Computed values

Within r²SCAN+D4, an isolated sheet of InAlO₃ (remark: doubtful) is found to have an ionization potential of 8.38 eV.
tetragonal WGeSi in I4mm was studied in LDA, where its lattice constant a equals 3.241 angstrom, its c equals 7.967 angstrom, its calculated density equals 11.29 g/cc, its average nearest-neighbour interatomic distance equals 2.613 angstrom and its W–neighbour distance averaged over the 10 closest atoms equals 2.646 angstrom.
Within PBEsol, tetragonal InGaAsP in P-4m2 (SL with (m, n) = (2, 2)) (remark: doubtful: the gap is so narrow that the bands may be crossed or inverted) is found to have a theoretical VBM–CBM gap of 0.13 eV.
Within PET-OMAD-S (machine-learned potential), orthorhombic BaAl₂Ga₂ in Fmmm (SL with (m, n) = (3, 3)) is found to have a shear modulus (VRH average) of 25.34 GPa, a VRH Young's modulus of 64.91 GPa, a Poisson's ratio from the Hill-averaged bulk and shear moduli of 0.281, an isotropic aggregate V_P of 4.117 km/s, a speed of sound (shear waves, polycrystal) of 2.273 km/s and a Debye temperature derived from elastic moduli of 267.5 K.
A sheet of Bi2Te3 (two layers, turned 180°, Te over Te) was studied in HSE06, where its theoretical VBM–CBM gap equals 1.23 eV.
Within PBE+D3(BJ), rhombohedral TlGaSeTe in R3m is found to have a heat of formation of -0.18 eV atom⁻¹.
monoclinic Cd₃ZnS₂Te₂ in Pm was studied in WC, where its mean atomic volume equals 28.2 Å³/atom.
Within rev-vdW-DF2, an isolated sheet of WSeTe (remark: doubtful) is found to have an ionization potential of 5.50 eV.
tetragonal Y₃Ge₂F in P-4m2 was studied in PET-MAD-S 1.6 (machine-learned potential), where its shear modulus (VRH average) equals 16.63 GPa, its VRH Young's modulus equals 46.16 GPa, its elastic modulus C11 equals 95.94 GPa, its elastic modulus C12 equals 48.72 GPa, its elastic modulus C13 equals 57.46 GPa and its elastic modulus C33 equals 96.53 GPa.
Within LDA, trigonal NbWSeSTe₂ in P3m1 (SL with (m, n) = (1, 1)) is found to have a heat of formation of -0.55 eV atom⁻¹.
Within LDA (VWN), C15 HfFe₂ is found to have a theoretical VBM–CBM gap of 0.00 eV.
Within PBE+D3, a sheet of InSe is found to have an ionization potential of 6.07 eV.
An isolated sheet of ZrAsBr (two monolayers in the same orientation, arsenic above arsenic) was studied in PBE+D3(BJ) (remark: doubtful), where its ionization potential equals 4.59 eV.
Within LDA, an isolated sheet of InGaSTe (bilayer, 180° twist, S above a hollow site) (remark: doubtful) is found to have a CBM depth below vacuum of 4.15 eV.
Within PBE+D3(BJ), an isolated sheet of GaSe (double layer, interlayer rotation 180°, Se–Se eclipsed across the interface) is found to have an interlayer binding energy E_b of the two sheets of 0.195 J/m^2.
Within rev-vdW-DF2, tetragonal InBSb₂ in P-4m2 is found to have a DOS within ~0.4 eV of E_F of 0.199 states/eV per atom.
Within PBE0@PBE, monoclinic Mg₂Zn₂S₃Se in Cm (SL with (m, n) = (4, 4)) is found to have a theoretical VBM–CBM gap of 4.07 eV.
An isolated sheet of PtSSe (180°-twisted bilayer, S-on-Pt stacking) was studied in r2SCAN (remark: doubtful), where its ionization potential equals 5.06 eV.
orthorhombic K₂PtSeS in Pmmm (SL with (m, n) = (1, 1)) was studied in GW (G0W0@PBEsol), where its theoretical VBM–CBM gap equals 2.32 eV.
Within LAK, trigonal CdSnNP in P3m1 is found to have a DOS within ~0.4 eV of E_F of 0.377 states/eV per atom.
trigonal Pb₂GeSn in P3m1 was studied in revPBE, where its DOS within ~0.4 eV of E_F equals 0.271 states/eV per atom.
Within PBEsol, orthorhombic PtAu in Cmmm (SL with (m, n) = (1, 1)) is found to have a DOS within ~0.4 eV of E_F of 0.605 states/eV per atom.
Within vdW-DF-C09, tetragonal LaCoNiGe₂ in P4/nmm (SL with (m, n) = (1, 1)) (remark: doubtful) is found to have a net spin moment of 0.12 μB per atom.
Within PBEsol, monoclinic Cu₃TeSe in Pm (SL with (m, n) = (2, 2)) is found to have a Te–neighbour distance averaged over the 5 closest atoms of 2.635 angstrom and a Se–neighbour distance averaged over the 5 closest atoms of 2.501 angstrom.